Simulation summary

r2SCAN+rVV10 run on one Al atom on free-standing monolayer 1H-MoTe2 with one Te vacancy in the upper face, where it lands from above (remark: this method missed its lab check) finished: height above the mid-plane of the sheet = 1.16 Å
rev-vdW-DF2 run on single Ir atom on S-deficient freestanding monolayer 1H-NbS2, one S atom removed from the top surface, relaxed adsorption geometry, approach from above (remark: the same calculation in r2SCAN+rVV10 missed its lab check) finished: height above the mid-plane of the sheet = 1.56 Å